First-principles data

| Crystal | Theory | Remark | Defect formation energy at the boundary minus that of the same defect in bulk NiAl [eV] |
|---|---|---|---|
| diffusion of the interstitial O along the Σ7 (321)[-111] symmetric tilt grain boundary in CsCl-type NiAl | r2SCAN meta-GGA | not checked against measurements; some host atoms leave their sites in the lowest form | -1.55 |